Relaxed structures from a DFT study of interstitial F at the C core of the basal 30° Shockley partial in SiC (P63mc)

They can include metastable forms and reference structures, such as a clean host or a free molecule. Learned potentials proposed many of the starting structures, and made any amorphous part.

The defect in the dipole's cell (C448FSi448, net moment 1 μB), relaxed in r2SCAN:
897
Lattice="19.1785 -20.1684 -0.681 18.2296 20.1684 0.7312 0 0 12.3107" pbc="T T T"
Si 11.875 0.249 0.041
Si 20.817 -2.201 0.136
C 15.416 -0.33 0.076
C 17.266 -17.957 0.187
Si 20.834 -17.333 0.193
C 20.884 -15.441 0.247
C 20.899 -5.354 0.243
Si 19.105 -4.729 0.229
C 19.056 -2.834 0.159
C 24.433 -2.801 0.189
Si 15.494 -2.217 0.188
Si 26.207 -2.143 0.204
C 15.55 -15.434 0.282
Si 19.114 -14.808 0.257
C 19.14 -12.913 0.289
C 24.5 -12.925 0.314
Si 15.585 -12.285 0.323
Si 20.926 -12.29 0.291
C 15.592 -10.403 0.324
C 20.932 -10.398 0.302
Si 17.37 -9.77 0.301
Si 22.714 -9.765 0.324
C 17.363 -7.879 0.284
C 22.707 -7.861 0.318
Si 15.583 -7.258 0.298
Si 20.918 -7.245 0.284
C 15.565 -5.376 0.27
Si 13.783 -4.751 0.309
Si 24.472 -4.7 0.28
C 13.748 -2.864 0.268
Si 10.256 -2.294 0.326
C 13.805 -12.903 0.363
C 10.257 -10.39 0.428
C 26.288 -10.403 0.384
Si 12.037 -9.77 0.376
C 12.033 -7.891 0.356
Si 10.254 -7.277 0.419
Si 26.285 -7.217 0.392
C 10.252 -5.408 0.424
C 26.281 -5.301 0.36
Si 28.071 -9.772 0.45
C 28.067 -7.856 0.475
Si 8.482 -4.773 0.499
Si 29.895 -4.702 0.539
C 8.49 -2.898 0.542
C 31.672 -5.35 0.593
C 29.937 -2.8 0.595
Si 8.738 0.241 0.634
C 3.215 -2.845 0.665
Si 4.997 -2.219 0.652
Si 31.753 -2.194 0.682
C 5.062 -0.327 0.749
C 31.876 -0.297 0.827
Si 3.321 0.312 0.775
Si 35.419 0.322 0.831
Si 30.145 0.348 0.899
C 3.42 2.204 0.872
Si 7.05 2.785 0.934
C 8.829 2.136 0.983
C 30.201 2.244 1.019
Si 33.741 2.848 0.955
C 7.085 4.689 0.996
Si 5.303 5.337 0.964
Si 7.112 7.857 1.04
Si 28.482 2.977 1.141
Si 10.698 5.292 1.124
Si 32.019 5.379 1.066
C 10.691 7.212 1.124
C 28.489 4.828 1.163
Si 26.709 5.426 1.243
C 26.708 7.299 1.234
Si 12.473 7.849 1.206
Si 28.487 7.909 1.173
C 12.465 9.753 1.215
Si 24.926 10.403 1.229
C 24.928 12.281 1.225
Si 12.473 12.92 1.246
C 25.001 2.253 1.323
C 12.5 4.683 1.26
C 23.184 4.754 1.326
Si 16.075 5.347 1.329
Si 21.402 5.375 1.346
C 16.053 7.246 1.284
C 21.385 7.265 1.311
Si 17.827 7.875 1.305
Si 23.152 7.9 1.287
C 17.818 9.765 1.293
C 23.15 9.777 1.268
Si 14.248 10.387 1.261
Si 19.596 10.4 1.293
C 14.253 12.291 1.281
C 19.603 12.293 1.3
Si 17.827 12.915 1.308
Si 23.159 12.912 1.271
C 17.851 14.805 1.338
C 23.173 14.792 1.302
Si 16.081 15.437 1.336
Si 21.41 15.433 1.337
C 14.351 2.19 1.422
C 19.712 2.216 1.432
Si 12.523 2.777 1.363
Si 17.918 2.836 1.429
Si 23.222 2.868 1.378
C 17.868 4.726 1.36
C 16.128 17.334 1.395
Si 17.921 17.964 1.414
C 23.349 -0.298 1.537
Si 19.811 0.321 1.54
Si 25.073 0.356 1.45
C 17.996 19.859 1.491
C 18.069 -0.321 1.577
Si 14.471 0.293 1.592
C 19.927 -17.959 1.717
Si 18.167 -17.328 1.735
C 16.399 -2.846 1.73
C 21.733 -2.823 1.697
Si 18.151 -2.209 1.686
Si 23.5 -2.185 1.694
C 12.727 -0.349 1.673
C 18.213 -15.439 1.791
Si 16.447 -14.803 1.821
Si 21.792 -14.815 1.796
C 21.817 -12.915 1.827
Si 18.252 -12.289 1.833
C 18.26 -10.401 1.839
Si 20.039 -9.768 1.838
C 14.695 -7.88 1.846
C 20.032 -7.872 1.825
Si 18.248 -7.252 1.816
C 18.228 -5.365 1.78
C 23.583 -5.335 1.821
Si 16.441 -4.737 1.791
Si 21.782 -4.72 1.776
C 27.207 -2.721 1.819
Si 12.839 -2.215 1.803
C 16.47 -12.912 1.853
Si 12.924 -12.271 1.913
Si 23.606 -12.295 1.85
C 12.928 -10.397 1.906
C 23.609 -10.396 1.869
Si 14.703 -9.768 1.866
Si 25.394 -9.764 1.914
C 25.388 -7.849 1.92
Si 12.913 -7.259 1.882
Si 23.598 -7.233 1.862
C 12.896 -5.376 1.865
Si 11.116 -4.737 1.945
Si 27.191 -4.66 1.904
Si 9.364 -9.769 1.976
C 9.362 -7.897 1.962
Si 7.59 -7.27 2.023
Si 28.966 -7.229 2.032
C 7.598 -5.398 2.046
C 28.975 -5.318 2.047
C 11.072 -2.811 1.954
F 10.282 0.123 1.972
Si 5.838 -4.746 2.107
Si 7.658 -2.244 2.123
Si 29.051 -2.165 2.135
Si 32.582 -4.725 2.155
C 5.869 -2.859 2.166
C 32.63 -2.825 2.22
Si 2.347 -2.208 2.215
C 7.775 -0.364 2.212
Si 34.432 -2.202 2.261
C 2.412 -0.313 2.293
Si 0.664 0.319 2.313
Si 6.014 0.284 2.283
C 29.274 -0.293 2.442
C 34.518 -0.306 2.359
Si 32.767 0.33 2.391
Si 27.638 0.552 2.354
C 6.116 2.177 2.443
Si 4.343 2.819 2.429
C 32.845 2.22 2.489
C 4.39 4.715 2.487
Si 9.782 2.727 2.613
Si 31.099 2.866 2.558
C 9.789 4.652 2.628
C 31.125 4.751 2.611
Si 8.001 5.307 2.559
C 8.007 7.223 2.585
C 27.622 2.369 2.707
Si 29.372 5.423 2.692
C 29.376 7.296 2.704
Si 9.793 7.845 2.653
C 9.787 9.755 2.679
Si 11.57 10.389 2.745
Si 25.853 2.925 2.828
C 25.828 4.793 2.801
Si 13.394 5.325 2.802
Si 24.053 5.401 2.848
C 13.376 7.231 2.761
C 24.044 7.283 2.823
Si 15.153 7.864 2.811
Si 20.492 7.886 2.848
Si 25.817 7.908 2.779
C 15.144 9.759 2.806
C 20.486 9.771 2.831
C 25.816 9.778 2.76
Si 16.925 10.393 2.829
Si 22.261 10.405 2.811
C 11.569 12.3 2.77
C 16.931 12.291 2.842
C 22.267 12.291 2.813
Si 15.153 12.913 2.829
Si 20.495 12.916 2.84
C 11.618 2.161 2.912
C 22.363 2.23 2.937
C 15.193 4.713 2.869
C 20.53 4.736 2.897
Si 18.744 5.361 2.892
C 18.722 7.255 2.851
C 15.177 14.808 2.859
C 20.515 14.802 2.87
Si 18.749 15.436 2.887
C 18.791 17.33 2.943
C 26.064 -0.246 3.011
C 17.044 2.206 2.977
Si 15.238 2.82 2.95
Si 20.577 2.849 2.957
C 15.418 -0.334 3.131
C 20.712 -0.311 3.102
Si 17.154 0.31 3.092
Si 22.453 0.337 3.056
C 19.056 -2.833 3.24
Si 20.817 -2.2 3.216
Si 11.678 0.243 3.222
C 17.267 -17.957 3.265
Si 20.835 -17.333 3.269
C 20.885 -15.441 3.325
Si 19.114 -14.808 3.335
C 15.565 -5.376 3.345
C 20.898 -5.353 3.322
Si 19.105 -4.728 3.308
C 13.748 -2.867 3.33
C 24.452 -2.788 3.265
Si 15.493 -2.219 3.257
Si 26.236 -2.125 3.285
C 15.551 -15.434 3.359
C 13.806 -12.903 3.44
C 19.14 -12.913 3.367
C 24.498 -12.923 3.391
Si 15.586 -12.285 3.399
Si 20.926 -12.29 3.368
C 15.592 -10.403 3.398
C 20.932 -10.398 3.38
Si 17.37 -9.77 3.378
Si 22.714 -9.765 3.401
C 12.033 -7.891 3.432
C 17.363 -7.879 3.36
C 22.706 -7.862 3.396
Si 15.583 -7.258 3.375
Si 20.918 -7.245 3.363
C 26.284 -5.3 3.435
Si 13.783 -4.751 3.382
Si 24.479 -4.694 3.356
C 10.257 -10.389 3.506
C 26.288 -10.404 3.462
Si 12.037 -9.77 3.451
Si 28.071 -9.773 3.528
Si 10.253 -7.278 3.485
Si 26.286 -7.217 3.468
C 10.249 -5.411 3.491
C 28.067 -7.856 3.552
Si 8.477 -4.781 3.585
Si 29.895 -4.707 3.62
C 8.47 -2.913 3.649
Si 10.225 -2.292 3.62
C 31.672 -5.351 3.671
C 3.215 -2.844 3.738
C 29.936 -2.806 3.683
Si 4.998 -2.218 3.722
Si 31.751 -2.192 3.766
C 5.067 -0.325 3.801
Si 3.323 0.312 3.837
C 31.865 -0.295 3.922
Si 8.588 0.25 3.853
Si 35.422 0.321 3.911
C 3.422 2.203 3.947
Si 30.122 0.356 3.978
Si 7.036 2.797 4.019
Si 33.743 2.848 4.033
Si 5.3 5.34 4.042
C 8.809 2.137 4.081
C 30.21 2.241 4.104
C 7.08 4.695 4.075
Si 32.021 5.379 4.143
Si 7.112 7.857 4.118
Si 28.489 2.937 4.219
C 28.486 4.802 4.247
Si 10.701 5.293 4.197
C 10.691 7.213 4.201
C 10.194 -0.507 4.289
C 12.507 4.693 4.335
Si 26.712 5.42 4.32
C 26.71 7.295 4.312
Si 12.473 7.849 4.284
Si 28.487 7.911 4.251
C 12.465 9.753 4.293
C 23.15 9.777 4.345
Si 14.249 10.387 4.339
Si 24.926 10.404 4.306
C 24.929 12.283 4.301
Si 12.473 12.919 4.324
Si 23.159 12.912 4.347
C 25.005 2.265 4.398
Si 12.538 2.792 4.423
C 17.867 4.725 4.439
C 23.184 4.755 4.403
Si 16.074 5.346 4.407
Si 21.403 5.376 4.422
C 16.053 7.245 4.362
C 21.385 7.266 4.389
Si 17.826 7.875 4.383
Si 23.153 7.9 4.363
C 17.818 9.765 4.371
Si 19.596 10.4 4.371
C 14.253 12.291 4.358
C 19.603 12.292 4.378
Si 17.828 12.915 4.386
C 17.851 14.805 4.416
C 23.173 14.792 4.375
Si 16.081 15.437 4.414
Si 21.41 15.433 4.413
Si 25.12 0.382 4.509
C 14.362 2.191 4.495
C 19.709 2.215 4.511
Si 17.915 2.835 4.507
Si 23.222 2.871 4.453
C 16.129 17.333 4.473
Si 17.922 17.963 4.493
C 23.383 -0.29 4.607
Si 14.515 0.292 4.648
Si 19.801 0.32 4.62
C 17.998 19.859 4.572
C 12.828 -0.367 4.72
C 18.052 -0.32 4.658
C 19.929 -17.96 4.796
Si 18.168 -17.329 4.813
C 16.389 -2.843 4.809
C 21.741 -2.819 4.773
Si 18.145 -2.208 4.764
Si 23.51 -2.179 4.767
C 18.214 -15.439 4.869
Si 16.448 -14.803 4.899
Si 21.79 -14.812 4.874
C 16.47 -12.912 4.931
C 21.816 -12.913 4.905
Si 18.252 -12.289 4.911
Si 23.607 -12.296 4.929
C 18.259 -10.401 4.916
C 23.61 -10.397 4.947
Si 14.708 -9.774 4.943
Si 20.039 -9.768 4.916
C 14.706 -7.894 4.923
C 20.03 -7.872 4.903
Si 18.246 -7.252 4.894
Si 23.598 -7.233 4.938
C 12.929 -5.419 4.942
C 18.225 -5.364 4.858
C 23.585 -5.334 4.895
Si 16.437 -4.736 4.869
Si 21.785 -4.718 4.853
C 27.199 -2.732 4.902
Si 12.871 -2.247 4.874
Si 12.925 -12.271 4.99
C 12.928 -10.397 4.983
Si 25.394 -9.764 4.991
C 9.365 -7.89 5.04
C 25.389 -7.848 4.997
Si 12.93 -7.282 4.959
Si 11.154 -4.833 5.019
Si 27.189 -4.667 4.982
C 11.168 -3.01 5.029
Si 9.366 -9.766 5.053
Si 7.588 -7.273 5.102
Si 28.966 -7.231 5.11
C 7.59 -5.404 5.126
C 28.973 -5.323 5.126
Si 5.829 -4.752 5.185
Si 32.583 -4.727 5.232
C 5.84 -2.869 5.246
Si 7.602 -2.245 5.206
Si 29.024 -2.166 5.208
C 32.634 -2.828 5.297
Si 2.353 -2.208 5.294
Si 34.434 -2.203 5.339
C 7.602 -0.355 5.318
C 2.428 -0.313 5.372
C 34.523 -0.307 5.437
Si 0.672 0.318 5.392
Si 5.922 0.303 5.375
C 29.17 -0.268 5.486
Si 32.776 0.332 5.462
C 6.096 2.19 5.525
Si 4.333 2.83 5.509
C 32.849 2.22 5.568
Si 31.106 2.87 5.633
C 4.385 4.721 5.565
Si 8.004 5.305 5.635
Si 9.799 2.729 5.682
C 9.796 4.65 5.703
C 31.127 4.753 5.689
C 8.008 7.221 5.662
Si 9.794 7.844 5.73
C 27.597 2.361 5.784
Si 29.374 5.424 5.764
C 13.376 7.23 5.841
C 29.377 7.295 5.779
C 9.787 9.754 5.757
C 25.816 9.78 5.837
Si 11.57 10.388 5.822
C 11.569 12.299 5.848
C 10.236 -0.531 5.946
Si 25.831 2.934 5.91
C 15.191 4.712 5.949
C 25.825 4.796 5.882
Si 13.392 5.324 5.881
Si 24.049 5.404 5.926
C 18.722 7.255 5.929
C 24.044 7.284 5.901
Si 15.153 7.863 5.889
Si 20.493 7.886 5.925
Si 25.817 7.909 5.856
C 15.144 9.759 5.884
C 20.486 9.771 5.908
Si 16.925 10.393 5.907
Si 22.262 10.405 5.888
C 16.931 12.291 5.92
C 22.268 12.292 5.89
Si 15.153 12.913 5.907
Si 20.496 12.916 5.917
C 15.178 14.806 5.937
C 20.516 14.802 5.948
Si 27.616 0.552 6
C 11.637 2.15 5.955
C 22.364 2.231 6.013
Si 15.234 2.818 6.029
Si 20.577 2.849 6.033
C 20.53 4.736 5.973
Si 18.744 5.361 5.969
Si 18.75 15.436 5.965
C 18.794 17.331 6.022
C 25.993 -0.277 6.1
Si 22.461 0.338 6.125
C 17.04 2.206 6.059
C 15.396 -0.33 6.233
C 20.718 -0.311 6.171
Si 11.869 0.255 6.186
Si 17.142 0.31 6.183
C 17.267 -17.957 6.344
Si 20.834 -17.333 6.349
C 19.058 -2.834 6.314
C 24.441 -2.797 6.346
Si 15.49 -2.217 6.344
Si 20.82 -2.2 6.291
C 15.551 -15.434 6.438
C 20.885 -15.442 6.403
Si 19.114 -14.808 6.413
C 19.14 -12.913 6.445
Si 20.926 -12.29 6.446
C 17.363 -7.879 6.439
Si 20.919 -7.245 6.439
C 15.564 -5.376 6.425
C 20.9 -5.353 6.398
Si 19.106 -4.729 6.384
Si 24.475 -4.7 6.435
C 13.745 -2.865 6.425
Si 26.22 -2.156 6.369
C 13.805 -12.903 6.518
C 24.501 -12.927 6.469
Si 15.586 -12.286 6.479
C 15.593 -10.404 6.479
C 20.932 -10.398 6.457
C 26.288 -10.405 6.539
Si 12.037 -9.771 6.53
Si 17.37 -9.771 6.457
Si 22.714 -9.765 6.479
C 12.034 -7.894 6.511
C 22.707 -7.861 6.473
Si 15.582 -7.259 6.453
Si 26.285 -7.219 6.547
C 26.282 -5.302 6.514
Si 13.782 -4.753 6.463
Si 10.253 -2.326 6.51
C 10.257 -10.391 6.583
Si 28.071 -9.773 6.606
C 28.067 -7.857 6.631
Si 10.253 -7.283 6.573
C 10.249 -5.417 6.578
C 31.671 -5.35 6.748
Si 8.479 -4.784 6.654
Si 29.895 -4.706 6.694
C 8.484 -2.91 6.697
C 3.215 -2.845 6.822
C 29.935 -2.801 6.75
Si 4.997 -2.219 6.808
Si 31.752 -2.197 6.838
Si 8.661 0.239 6.768
C 5.062 -0.327 6.91
Si 3.32 0.312 6.934
C 31.869 -0.298 6.982
Si 35.42 0.321 6.989
Si 30.147 0.359 7.047
C 3.42 2.203 7.028
C 8.845 2.112 7.146
Si 7.05 2.783 7.093
Si 33.743 2.848 7.112
Si 5.304 5.335 7.119
C 30.206 2.245 7.175
C 7.089 4.684 7.151
Si 32.021 5.379 7.222
Si 7.113 7.856 7.196
Si 28.493 2.971 7.3
C 28.487 4.819 7.32
Si 10.698 5.29 7.277
C 10.691 7.21 7.279
Si 28.487 7.909 7.328
C 12.499 4.682 7.414
Si 26.708 5.425 7.4
C 16.054 7.246 7.44
C 26.709 7.297 7.389
Si 12.473 7.849 7.362
Si 23.152 7.9 7.442
C 12.464 9.753 7.371
C 17.818 9.765 7.448
C 23.15 9.777 7.423
Si 14.248 10.387 7.417
Si 19.596 10.4 7.449
Si 24.926 10.403 7.384
C 14.252 12.291 7.436
C 24.928 12.281 7.379
Si 12.473 12.919 7.401
Si 23.159 12.911 7.426
C 24.996 2.259 7.479
Si 12.521 2.779 7.506
Si 23.215 2.871 7.533
C 17.868 4.726 7.515
C 23.183 4.755 7.481
Si 16.076 5.347 7.483
Si 21.401 5.376 7.501
C 21.385 7.266 7.467
Si 17.827 7.876 7.461
C 19.603 12.293 7.456
Si 17.827 12.915 7.463
C 17.851 14.805 7.494
C 23.173 14.792 7.457
Si 16.081 15.437 7.492
Si 21.41 15.432 7.493
Si 25.071 0.37 7.614
C 14.344 2.188 7.577
C 19.71 2.216 7.586
Si 17.917 2.836 7.583
C 16.129 17.333 7.552
Si 17.922 17.963 7.571
C 17.996 19.859 7.649
C 18.065 -0.322 7.728
C 23.356 -0.297 7.693
Si 14.454 0.294 7.748
Si 19.808 0.321 7.692
Si 18.151 -2.21 7.84
C 12.674 -0.355 7.838
C 19.927 -17.959 7.873
Si 18.167 -17.328 7.891
C 18.213 -15.439 7.946
C 18.228 -5.365 7.935
Si 16.441 -4.738 7.946
Si 21.782 -4.72 7.932
C 16.398 -2.847 7.883
C 21.736 -2.822 7.852
Si 23.503 -2.186 7.85
Si 16.448 -14.803 7.977
Si 21.793 -14.816 7.952
C 16.47 -12.912 8.008
C 21.818 -12.916 7.983
Si 18.253 -12.289 7.988
Si 23.607 -12.297 8.006
C 18.26 -10.402 7.994
C 23.61 -10.397 8.024
Si 14.703 -9.77 8.021
Si 20.039 -9.768 7.993
C 14.696 -7.882 8.001
C 20.032 -7.872 7.98
Si 12.914 -7.265 8.037
Si 18.248 -7.252 7.971
Si 23.598 -7.234 8.016
C 12.898 -5.384 8.021
C 23.584 -5.335 7.975
C 27.202 -2.731 7.979
Si 12.832 -2.235 7.957
Si 12.924 -12.272 8.068
C 12.927 -10.398 8.061
Si 9.364 -9.771 8.131
Si 25.394 -9.765 8.069
C 9.362 -7.9 8.118
C 25.388 -7.849 8.075
Si 11.117 -4.763 8.099
Si 27.189 -4.669 8.061
C 11.076 -2.851 8.108
Si 7.589 -7.274 8.179
Si 28.966 -7.231 8.187
C 7.596 -5.403 8.203
C 28.975 -5.319 8.203
Si 5.838 -4.748 8.262
Si 32.581 -4.725 8.311
C 5.872 -2.857 8.322
Si 7.663 -2.258 8.278
Si 29.037 -2.177 8.285
C 32.628 -2.825 8.376
Si 2.347 -2.208 8.372
Si 34.431 -2.203 8.417
C 7.81 -0.368 8.363
Si 6.021 0.285 8.439
C 2.413 -0.314 8.451
C 34.513 -0.306 8.515
Si 0.665 0.319 8.47
Si 32.761 0.332 8.547
C 29.227 -0.287 8.563
Si 27.61 0.55 8.646
C 6.121 2.174 8.6
C 32.843 2.22 8.646
Si 4.344 2.818 8.585
C 4.393 4.713 8.642
Si 31.1 2.869 8.718
Si 8.002 5.304 8.715
C 8.008 7.22 8.74
Si 9.781 2.719 8.775
C 9.792 4.643 8.781
C 31.124 4.752 8.767
Si 29.372 5.422 8.849
Si 9.794 7.844 8.808
C 9.787 9.754 8.834
C 27.608 2.359 8.856
C 13.376 7.229 8.916
C 29.375 7.294 8.858
Si 25.816 7.908 8.935
C 25.815 9.778 8.915
Si 11.57 10.388 8.9
C 11.569 12.3 8.926
Si 25.835 2.93 8.991
C 15.193 4.713 9.023
C 25.826 4.793 8.958
Si 13.394 5.324 8.956
Si 18.743 5.361 9.047
Si 24.049 5.402 9.005
C 18.722 7.256 9.007
C 24.043 7.283 8.979
Si 15.153 7.863 8.966
Si 20.492 7.886 9.003
C 15.144 9.759 8.962
C 20.486 9.771 8.986
Si 16.925 10.393 8.984
Si 22.262 10.405 8.966
C 16.931 12.291 8.997
C 22.267 12.291 8.968
Si 15.152 12.913 8.985
Si 20.495 12.916 8.995
C 15.176 14.808 9.015
C 20.515 14.802 9.026
Si 18.749 15.436 9.042
C 11.61 2.133 9.05
C 17.042 2.206 9.132
C 22.359 2.231 9.091
Si 15.238 2.821 9.105
Si 20.574 2.849 9.111
C 20.529 4.737 9.051
C 18.791 17.33 9.099
C 20.706 -0.312 9.25
C 26.048 -0.254 9.176
Si 17.153 0.31 9.242
Si 22.445 0.337 9.21
C 15.414 -0.335 9.281
C 17.266 -17.956 9.42
Si 20.836 -17.334 9.424
C 19.055 -2.834 9.393
C 24.448 -2.79 9.423
Si 15.494 -2.222 9.41
Si 20.815 -2.2 9.37
Si 11.797 0.246 9.433
C 15.551 -15.434 9.515
C 20.886 -15.442 9.48
Si 19.114 -14.809 9.49
C 19.14 -12.913 9.522
C 24.499 -12.924 9.547
Si 20.926 -12.291 9.523
C 20.932 -10.398 9.535
Si 17.37 -9.771 9.534
C 17.364 -7.88 9.515
Si 15.583 -7.26 9.53
Si 20.918 -7.246 9.517
C 15.566 -5.377 9.5
C 20.898 -5.354 9.477
Si 13.784 -4.757 9.537
Si 19.104 -4.729 9.463
Si 24.477 -4.696 9.513
C 13.75 -2.87 9.482
Si 26.232 -2.14 9.451
C 13.806 -12.903 9.596
Si 15.586 -12.286 9.555
C 15.593 -10.404 9.554
C 26.288 -10.404 9.617
Si 12.037 -9.772 9.607
Si 22.714 -9.766 9.556
C 12.034 -7.894 9.588
C 22.706 -7.863 9.551
Si 10.253 -7.285 9.642
Si 26.285 -7.219 9.624
C 10.248 -5.42 9.648
C 26.282 -5.303 9.592
C 10.256 -10.39 9.661
Si 28.071 -9.773 9.683
C 28.067 -7.856 9.708
Si 8.477 -4.788 9.742
Si 10.234 -2.325 9.741
C 31.67 -5.349 9.826
Si 29.892 -4.703 9.776
C 8.474 -2.92 9.804
C 29.928 -2.796 9.836
C 3.217 -2.844 9.894
Si 5.001 -2.219 9.879
Si 31.745 -2.191 9.92
C 5.078 -0.326 9.955
Si 3.329 0.311 9.992
Si 8.593 0.252 10.005
C 31.842 -0.293 10.07
Si 35.42 0.322 10.065
C 3.423 2.202 10.102
Si 30.097 0.365 10.153
C 8.814 2.134 10.24
Si 7.038 2.796 10.18
Si 33.742 2.849 10.189
C 7.082 4.693 10.231
Si 5.301 5.339 10.198
C 10.226 -0.522 10.278
C 30.2 2.245 10.256
Si 32.02 5.379 10.3
Si 7.112 7.856 10.274
Si 28.476 2.937 10.391
C 28.482 4.802 10.398
Si 10.7 5.292 10.353
C 10.691 7.211 10.355
Si 12.473 7.848 10.439
Si 28.486 7.911 10.406
C 12.465 9.753 10.449
C 12.504 4.685 10.486
Si 26.709 5.422 10.479
C 16.053 7.245 10.517
C 21.384 7.266 10.544
C 26.709 7.296 10.467
Si 17.826 7.875 10.538
Si 23.152 7.901 10.52
C 17.818 9.765 10.526
C 23.15 9.777 10.5
Si 14.248 10.387 10.494
Si 19.596 10.4 10.527
Si 24.926 10.404 10.462
C 14.252 12.291 10.514
C 19.603 12.292 10.534
C 24.929 12.282 10.457
Si 12.472 12.92 10.479
Si 17.827 12.914 10.541
Si 23.159 12.912 10.502
C 23.173 14.792 10.531
C 14.362 2.191 10.65
C 24.996 2.262 10.553
Si 12.534 2.787 10.585
Si 23.218 2.87 10.609
C 17.866 4.725 10.593
C 23.182 4.755 10.559
Si 16.074 5.346 10.562
Si 21.401 5.376 10.578
C 17.851 14.804 10.572
Si 16.081 15.437 10.569
Si 21.411 15.433 10.569
C 16.129 17.333 10.628
Si 17.921 17.963 10.648
Si 25.096 0.373 10.68
C 19.709 2.215 10.665
Si 17.915 2.835 10.662
C 17.996 19.859 10.727
C 18.053 -0.321 10.808
C 23.361 -0.29 10.753
Si 14.542 0.295 10.812
Si 19.801 0.32 10.772
C 21.736 -2.821 10.928
Si 18.145 -2.209 10.918
Si 23.502 -2.178 10.924
C 12.857 -0.366 10.887
C 19.929 -17.96 10.95
Si 18.168 -17.329 10.968
C 18.214 -15.439 11.024
Si 21.79 -14.812 11.03
Si 18.246 -7.252 11.049
C 18.225 -5.364 11.013
Si 16.437 -4.737 11.025
Si 21.783 -4.719 11.008
C 16.39 -2.844 10.962
Si 12.877 -2.257 11.03
Si 16.447 -14.803 11.054
C 16.469 -12.912 11.086
C 21.816 -12.914 11.061
Si 12.924 -12.271 11.145
Si 18.252 -12.289 11.066
Si 23.606 -12.296 11.084
C 12.928 -10.396 11.139
C 18.259 -10.401 11.072
C 23.61 -10.396 11.102
Si 14.708 -9.775 11.099
Si 20.039 -9.768 11.071
Si 25.394 -9.764 11.147
C 14.707 -7.894 11.079
C 20.031 -7.872 11.058
Si 12.931 -7.283 11.115
Si 23.598 -7.234 11.093
C 12.93 -5.42 11.098
C 23.584 -5.336 11.051
Si 27.188 -4.666 11.139
C 27.196 -2.734 11.058
Si 9.366 -9.766 11.21
C 9.365 -7.89 11.198
C 25.388 -7.849 11.153
Si 11.155 -4.834 11.173
C 11.172 -3.011 11.17
Si 7.589 -7.272 11.259
Si 28.966 -7.23 11.265
C 7.591 -5.404 11.285
C 28.973 -5.32 11.281
Si 5.83 -4.752 11.341
Si 32.583 -4.725 11.387
C 5.843 -2.869 11.401
C 32.631 -2.826 11.45
Si 2.353 -2.208 11.449
Si 7.606 -2.238 11.361
Si 29.019 -2.153 11.372
Si 34.432 -2.202 11.492
C 7.624 -0.355 11.471
C 2.429 -0.313 11.524
Si 0.672 0.318 11.546
Si 5.941 0.3 11.533
C 34.517 -0.306 11.587
Si 32.769 0.333 11.617
C 29.154 -0.26 11.654
C 6.095 2.189 11.679
C 32.844 2.221 11.721
Si 4.333 2.829 11.664
C 4.386 4.721 11.72
Si 9.796 2.732 11.846
Si 31.098 2.869 11.792
C 31.125 4.753 11.843
Si 8.004 5.306 11.793
C 8.008 7.222 11.818
C 10.254 -0.511 11.942
C 27.589 2.373 11.933
C 9.798 4.653 11.858
Si 29.372 5.425 11.919
C 29.376 7.296 11.932
Si 9.794 7.844 11.886
C 9.787 9.754 11.912
C 25.821 4.799 12.036
Si 13.392 5.321 12.038
C 13.375 7.228 11.994
Si 15.153 7.862 12.044
Si 25.816 7.909 12.012
C 15.143 9.758 12.039
C 25.816 9.78 11.993
Si 11.57 10.389 11.978
Si 22.262 10.405 12.044
C 11.569 12.3 12.003
C 22.268 12.292 12.045
C 11.64 2.15 12.116
Si 25.834 2.934 12.062
C 15.192 4.713 12.104
C 20.53 4.736 12.129
Si 18.744 5.361 12.124
Si 24.048 5.405 12.082
C 18.722 7.255 12.084
C 24.042 7.286 12.056
Si 20.492 7.886 12.081
C 20.486 9.771 12.064
Si 16.925 10.393 12.062
C 16.931 12.291 12.075
Si 15.153 12.913 12.062
Si 20.496 12.917 12.073
C 15.177 14.807 12.092
C 20.516 14.803 12.103
Si 18.75 15.437 12.12
C 25.95 -0.285 12.217
C 17.043 2.206 12.213
C 22.363 2.23 12.169
Si 15.236 2.82 12.188
Si 20.577 2.848 12.189
C 18.794 17.331 12.176
C 20.713 -0.312 12.326
Si 17.154 0.311 12.338
Si 22.455 0.337 12.28
Si 27.588 0.556 12.294
